Calculated properties

1. β-gallia, nearest-neighbor Ca_Ga–Zn_Ga pair, in its lowest form at each charge: HSE06 (remark: the pair may not be bound; the supercell may bias an open shell's anisotropy; its two charges lie on unlike sites or axes; not checked against measurements) (-1/-2) charge transition level above the VBM at -1.5% hydrostatic volume change 1.561 eV, (-1/-2) charge transition level above the VBM at +1.5% hydrostatic volume change 1.540 eV, (-1/-2) charge transition level above the VBM at -2% biaxial strain in the (001) plane 1.524 eV, (-1/-2) charge transition level above the VBM at +2% biaxial strain in the (001) plane 1.549 eV, ε(-1/-2) − E_VBM under [100] uniaxial stress at -1% strain 1.538 eV, ε(-1/-2) − E_VBM under [100] uniaxial stress at +1% strain 1.567 eV
2. corundum (aluminium oxide), nearest-neighbor Cl_O–Ga_Al pair, in its lowest form at each charge: HSE06 (remark: the supercell may bias an open shell's anisotropy; a charge isn't stable at this strain; not checked against measurements) (+2/+1) charge transition level above the VBM at -1.5% hydrostatic volume change -0.030 eV, (+2/+1) charge transition level above the VBM at -2% biaxial strain in the (001) plane -0.147 eV